Simulation summary

- ordered Ta$_{0.5}$Nb$_{0.5}$N (space group Fmmm, no. 69): HSE (remark: doubtful: the cell and its end members may not have kept one structure) energy of mixing from NbN and TaN in the Pm-3m structure -14.68 meV/atom